First-principles data

Q: What does DFT-HSE06 give for the Mo interstitial in 4H-SiC (4H polytype, charge +3, spin 3/2, about C3v symmetry, nucleus: Si with 4 C at 1.84 to 1.99 Å and 1 Mo at 2.55 Å, 2.55 Å from the atom with the most spin, mean of 3 alike) (remark: the ground state is unsure; the isotropic part lacks core polarization)?
A: The ²⁹Si isotropic hf coupling (Axx + Ayy + Azz)/3 is 5.10 MHz and the ²⁹Si anisotropic HFCC A_aniso (A∥ = A_iso + 2A_aniso) is 0.06 MHz.

Q: What does DD-PBE0 on HSE06 geometries give for a defect pair of a substitutional Se dopant and a substitutional Pt dopant in Si (charge 0, spin 1, about C3v symmetry, nucleus: Si with 4 Si at 2.35 to 2.36 Å, 6.0 Å from the atom with the most spin, mean of 3 alike) (remark: the ground state is unsure; sensitive to the k-mesh; the isotropic part lacks core polarization)?
A: The ²⁹Si isotropic hf coupling (Axx + Ayy + Azz)/3 is -4.86 MHz and the ²⁹Si anisotropic HFCC A_aniso (A∥ = A_iso + 2A_aniso) is -0.94 MHz.